Computed values

A top Si atom (originally bonded to 4 O) carrying 1 dmae (the surface has 1 H on its O atoms; dmae = 2-dimethylaminoethoxide) on amorphous SiO2 with 1.4 free OH per nm² (1.45 nm² cell) was studied in r²SCAN+rVV10 (remark: one patch of a glass that a learned potential made; the site is in a strained three-membered ring; the surface is metastable, as it has a lower form), where its Bader charge on Si equals 3.34 e, its combined Bader charge of the ligands equals -0.76 e, its displacement of the Si atom away from the surface equals -0.12 Å, its minimum Si-surface bond length equals 1.61 Å and its residual coordination number of the Si atom to the surface equals 2.
Within harmonic transition-state theory on RPBE//rev-vdW-DF2, the reaction SiI* + H* → HI* + Si* on Si-terminated ZrSi2(021) (axes c < a < b) (remark: a lower path, on which other bonds change too, may exist; only an estimate, as no saddle converged) is found to have a 200 °C forward rate constant per site at unit coverages, log10(k/s⁻¹) of -3.4, a 300 °C forward rate constant per site at unit coverages, log10(k/s⁻¹) of -0.5, a 400 °C forward rate constant per site at unit coverages, log10(k/s⁻¹) of 1.5 and a log10 of the reverse rate constant in s⁻¹ at 300 °C, per site at unit coverages of 12.4.
Within ωB97M-V//r²SCAN+rVV10, the reaction O-H* + MoCl5 → O-MoCl4* + HCl on amorphous HfO$_{2}$ with 6.7 OH per 100 Å² of surface (slab cell with a surface area of 1.19 nm²) (remark: r2SCAN+rVV10 missed its lab check on barriers; includes a rearrangement of the surface; one patch of a glass that a learned potential made; the saddle may be that of another motion) is found to have a surface reaction barrier starting from the adsorbed state of 0.88 eV.
Within rev-vdW-DF2, CHCHO* → HCO* + CH* on Co(0001) is found to have a length of the breaking C-C bond at the TS of 1.85 Å, a magnitude of the imaginary vibrational wavenumber at the saddle point, slab kept rigid of 459 cm-1, a net Bader charge of the adsorbate at the transition state of -0.95 e and a ZPE correction to E$_{a}$,fwd of -0.07 eV.
Within PBE0-D3(BJ)/SMD//B3LYP-D4, the aqueous cleavage of the Si-O bond of Si(CH3)3-OSi(OH)3 (a cluster model of a silylated oxide or low-k film) by water (helped by H2SO4) (reactants plus 3 explicit H2O, preformed etchant complex conc. 1 M, direct non-adduct route) (remark: this method missed its lab check) is found to have a Gibbs free energy of activation ΔG‡ at 25 °C for the greatest climb from the reactants or any previously reached minimum of 90.6 kJ mol⁻¹ and a decadic logarithm of the Eyring–Polanyi rate per bond in s⁻¹ at 25 °C with the pre-formed etchant complex at 1 mol dm⁻³ of -3.1.
Within DD-PBE0 on HSE06 geometries, an interstitial H atom in cubic Y$_{2}$O$_{3}$ (charge 0, spin 1/2, about C3 symmetry, nucleus: Y with 6 O at 2.27 to 2.29 Å, 4.38 Å from the atom with the most spin, mean of 3 alike) (remark: this charge is never the stable one; the isotropic part lacks core polarization) is found to have a ⁸⁹Y isotropic hyperfine coupling constant of -2.76 MHz and an anisotropic ⁸⁹Y hyperfine parameter b (A∥ = a + 2b) of -0.42 MHz.
An O atom (neighbours Zn at 1.93 Å (which has 3 O), Zn at 1.93 Å (4 O), Zn at 1.99 Å (4 O), Zn at 2.27 Å (4 O); 2.51 Å from the defect) at interstitial H (charge 0; as H on metal; nearest metals Zn at 1.7 Å, Zn at 1.9 Å, Ga at 2.9 Å, Zn at 3.6 Å and Ga at 3.7 Å) in Ga-Zn-O in the amorphous phase (Ga:Zn at. ratio 1:2) was studied in DFT (r2SCAN) (remark: a learned potential made the glass; the structure isn't a minimum in HSE06; this form is never the stable one in HSE06), where its isotropic component of the ¹⁷O hyperfine tensor equals -31.0 MHz, its smallest-magnitude ¹⁷O A-tensor principal component equals -9.5 MHz, its principal ¹⁷O hyperfine coupling constant of intermediate magnitude equals -10.1 MHz and its ¹⁷O HFC tensor principal value of greatest magnitude equals -73.3 MHz.
The reaction Hf(OtBu)4 → Hf(OtBu)3* + OtBu* (Hf(OtBu)4 = tetrakis(tert-butoxo)hafnium) at a full inhibitor layer of (dimethylamino)trimethylsilane (bound by SiMe3(NMe2) → SiC5H14N* + ½ H2; 1.9 per nm²), less one molecule per cell, on bare Ru(0001) (1.57 nm² cell, gas at 10 Pa) was studied in transition-state theory on optB88-vdW//r²SCAN+rVV10 (remark: not checked against measurements; an unconfirmed saddle; with estimated vibrations), where its decadic logarithm of the rate coefficient in s⁻¹ for reaction out of the adsorbed state at 250 °C equals -2.7.
C on O's site next to interstitial H in β-Ga2O3 (space group C2/m) (charge +3, on the O site with 3 Ga at 1.84 to 1.94 Å) was studied in DFT (r2SCAN), where its Bader charge on a single O atom at 3.2 Å from the defect centre equals -1.30 e, its Bader charge on a single Ga atom at 3.3 Å from the defect centre equals 1.99 e and its q$_{Bader}$(O) averaged over 2 atoms 3.4 Å from the defect center equals -1.29 e.
Sb substituting for N in β-Si$_{3}$N$_{4}$ (charge -3, spin 1/2, on the N site with 3 Si at a mean 1.74 Å, about C1 symmetry, nucleus: Si with 3 N at 1.82 to 1.84 Å and 1 Si at 2.40 Å, 3.04 Å from the atom with the most spin) was studied in hybrid DFT (HSE06) (remark: this charge is never the stable one; the isotropic part lacks core polarization), where its smallest-magnitude principal value of the ²⁹Si hyperfine tensor equals -23.3 MHz, its ²⁹Si A-tensor principal component of second-largest magnitude equals -25.9 MHz and its ²⁹Si HF tensor principal value A$_{ii}$ (largest in magnitude) equals -55.2 MHz.
An O atom (bonded to 2 In and 2 Zn; 2.94 Å from the defect) at an O vacancy (charge 0; the missing O was bonded to 4 In; nearest metals In at 1.9 Å, In at 2.2 Å, In at 2.6 Å, In at 2.7 Å and Zn at 3.2 Å) in amorphous indium gallium zinc oxide with an atomic ratio of In:Ga:Zn = 2:1:1 was studied in DFT (r2SCAN) (remark: such values missed their lab check; a learned potential made the glass), where its electric quadrupole coupling constant C_Q of the O-17 nucleus equals 3.04 MHz and its η$_{Q}$ equals 0.88.
Within LAK on r²SCAN geometries, an O atom (neighbours Zn at 1.95 Å (which has 3 O), Zn at 1.98 Å (4 O), In at 2.09 Å (5 O), In at 2.13 Å (6 O); 2.78 Å from the defect) at an O vacancy (charge 0; the missing O was bonded to 2 In and 2 Zn; nearest metals Zn at 1.6 Å, In at 2.0 Å, Zn at 2.2 Å, In at 2.6 Å and Zn at 2.7 Å) in In-Zn-O in the amorphous phase (In:Zn at. ratio 1:3) (remark: such values missed their lab check; a learned potential made the glass; it may ionize in a larger cell) is found to have an electric quadrupole coupling constant C_Q of the O-17 nucleus of 3.91 MHz and a η$_{Q}$ of 0.42.